Calculated properties

Calculations on polar orthorhombic (Pca21) ZrO2 with V on 6.25% of the cation sites and N on 3.12% of the anion sites (stress-free, one quasi-random Zr30V2O62N2 cell) with r²SCAN+rVV10 yield an effective CN of V of 3.9, an average length of bonds to V of 1.828 Å, an effective CN of Zr of 6.6, an average length of bonds to Zr of 2.139 Å, an effective CN of O of 3.3 and an average length of bonds to O of 2.129 Å.